First-principles data

compound  case  theory  remark  initial-state Si 2p binding-energy shift caused by the defect (one atom 0.0 Å from the defect's centre) [eV]  initial-state Si 2p binding-energy shift caused by the defect (mean over 2 atoms 2.3 Å from the defect's centre) [eV]  initial-state Si 2p binding-energy shift caused by the defect (one atom 2.4 Å from the defect's centre) [eV]  initial-state O 1s binding-energy shift caused by the defect (one atom 3.3 Å from the defect's centre) [eV]  initial-state O 1s binding-energy shift caused by the defect (mean over 2 atoms 3.4 Å from the defect's centre) [eV]  initial-state Si 2p binding-energy shift caused by the defect (one atom 3.5 Å from the defect's centre) [eV]
SiO2 on (001) silicon  Si dangling bond (backed by three Si, a model of the Pb1 centre) (charge 0; spin moment 1 μB; 0.7 Å into the Si from the interface; nearest its centre are Si at 0.0 Å, Si at 2.3 Å and Si at 2.3 Å) in a stack  PBEsol on HSE06 geometries  atoms' shifts narrowly missed their lab check; one small model of the interface  0.20  0.06  0.01  0.02  0.00  0.03